Calculated properties

* LaCoIr (C2/m, no. 12): r²SCAN Co spin moment magnitude (with SOC) 1.74 μ_B
* CuMnIrS4 (Imma, no. 74): r²SCAN Mn spin moment magnitude (with SOC) 3.27 μ_B, net spin moment with SOC 3.06 μB per formula unit
* KCuAuBr6 (P1, no. 1): r²SCAN+U+rVV10 Cu spin moment magnitude (with SOC) 0.46 μ_B
* Ce3Pu2O9 (I-4m2, no. 119): r²SCAN+U Pu spin moment magnitude (with SOC) 3.82 μ_B, net spin moment with SOC 9.63 μB per formula unit
* YPuO5 (C2/c, no. 15): r²SCAN+U Pu spin moment magnitude (with SOC) 0.99 μ_B
* CeCdTl (P6_3/mmc, no. 194): r²SCAN Ce spin moment magnitude (with SOC) 1.24 μ_B
* Ca2CoAuN (P4/mmm, no. 123): r²SCAN Co spin moment magnitude (with SOC) 1.23 μ_B
* V5W4Cr (P4/mmm, no. 123): r²SCAN Cr spin moment magnitude (with SOC) 1.55 μ_B, net spin moment with SOC 0.37 μB per formula unit
* Pd2Pt7 (P-31m): r²SCAN Pd spin moment magnitude (with SOC) 0.00 μ_B, Pt spin moment magnitude (with SOC) 0.00 μ_B, net spin moment with SOC 0.00 μB per formula unit
* Na3Sr2WO6 (C2/m, no. 12): r²SCAN+U W spin moment magnitude (with SOC) 0.42 μ_B
* Li2NpMo2O10 (P-1, no. 2): r²SCAN+U Np spin moment magnitude (with SOC) 0.74 μ_B, net spin moment with SOC 0.93 μB per formula unit
* TlCrI4 (C2/c): r²SCAN+U+rVV10 Cr spin moment magnitude (with SOC) 3.20 μ_B
* ScMn2Sn2 (I4/mmm, no. 139): r²SCAN Mn spin moment magnitude (with SOC) 3.91 μ_B, net spin moment with SOC 7.63 μB per formula unit
* Tl3Bi2CrSe6 (C2/m, no. 12): r²SCAN+rVV10 Cr spin moment magnitude (with SOC) 2.95 μ_B, net spin moment with SOC 2.98 μB per formula unit
* BiCu2VO6 (P-1, no. 2): r²SCAN+U Cu spin moment magnitude (with SOC) 0.69 μ_B
* PuIr4B4 (P4_2/n, no. 86): r²SCAN Pu spin moment magnitude (with SOC) 4.56 μ_B